First-principles data

Task: estimate the r2SCAN result for In8Co2Mn (space group Cmmm).
Answer: bulk modulus 64 GPa

Q: What does r2SCAN give for Zr2Sc3N4 (space group C2/m)?
A: The formation energy is -1.86 eV/atom.

Q: What does r2SCAN give for the Cu2Ti (1 0 0) surface (space group Cmcm)?
A: The surface energy is 2.31 J/m2.

Task: estimate the r2SCAN result for ordered Sc1.5In0.5N (space group P63/mmc).
Answer: magnetic moment 0.00 μB/atom

Q: What does PBEsol give for the Sn3AgSr3 (2 0 -1) surface (space group C2/m)?
A: The surface energy is 0.49 J/m2.

Task: estimate the r2SCAN result for ZnScY (space group P4/nmm).
Answer: bulk modulus 61 GPa

Task: estimate the r2SCAN+rVV10 result for the GdO3N (1 1 0) surface (space group Cmme) (atoms: as cut).
Answer: semilocal ionisation energy 5.47 eV and semilocal electron affinity 3.23 eV

Task: estimate the r2SCAN result for the (11-21) surface of SrPd5 (space group P6/mmm).
Answer: surface energy 1.36 J/m2

Task: estimate the r2SCAN, quasi-harmonic to first order result for Ti3GaN2 (space group P63/mmc).
Answer: mean linear thermal expansion at 300 K by r2SCAN 8.0 10⁻⁶/K, mean linear thermal expansion from 300 to 1000 K by r2SCAN 9.3 10⁻⁶/K, mean Grüneisen parameter at 300 K by r2SCAN 1.62 and thermal pressure coefficient at 300 K by r2SCAN 4.56 MPa/K

Q: What does r2SCAN give for Sc3TaN4 (space group P63/mmc)?
A: The shear modulus is 190 GPa and the Young's modulus is 455 GPa.

Task: estimate the r2SCAN result for Cd2MgSe3 (space group Imm2).
Answer: bulk modulus 51 GPa

Q: What does r2SCAN give for ZnS2O6F2 (space group P-3)?
A: The bulk modulus is 14 GPa.

Task: estimate the r2SCAN result for Y2Si3O9 (space group P63/mcm).
Answer: electronic permittivity 2.86, lowest optical vibration at Γ 50 cm⁻¹ and highest vibration at Γ, with the longitudinal shift 1145 cm⁻¹

Q: What does r2SCAN+rVV10 give for MnZnS2 (space group P3m1)?
A: The density is 3.78 g/cm³, the energy above competing phases is 18 meV/atom and the cohesive energy is 3.85 eV/atom.

Q: What does r2SCAN give for the Ga15ZnIr24La8 (0 2 1) surface (space group Cmm2)?
A: The surface energy is 1.75 J/m2.

Task: estimate the r2SCAN result for a neutral O vacancy in La3TaReO10 (space group Cm) (O-rich).
Answer: formation energy 3.14 eV

Task: estimate the HSE06 result for K2GeAs2 (space group Ibam).
Answer: theoretical least direct gap 1.71 eV and theoretical band gap with spin-orbit coupling 1.58 eV

Task: estimate the r2SCAN result for NiTm2As2 (space group P63/mmc).
Answer: density 9.23 g/cm³, energy above competing phases 28 meV/atom and states at Fermi level 0.21 per eV per atom

Q: What does HSE06+D3 give for CuHg2AlSe4 (space group Pmn21)?
A: The theoretical band gap is 1.04 eV.

Q: What does r2SCAN give for the Sn2Pd5 (1 0 2) surface (space group Pnma)?
A: The work function is 4.50 eV.

Task: estimate the RPA, on RPBE's structures result for the Rh2LaGe2 (0 0 1) surface (space group I4/mmm).
Answer: adsorption energy of CO in the RPA -0.43 eV

Q: What does r2SCAN+rVV10 give for SrLa2WO7 (space group P21/c)?
A: The shear modulus is 56 GPa and the Young's modulus is 144 GPa.

Task: estimate the r2SCAN+rVV10 result for Sn3AlLa3 (space group C2/m).
Answer: shear modulus 31 GPa and Young's modulus 79 GPa

Task: estimate the PBE0 result for FeAl31O48 (space group R3) (remark: the magnetic order is undecided).
Answer: largest atomic moment 3.97 μB and magnetisation 0.09 T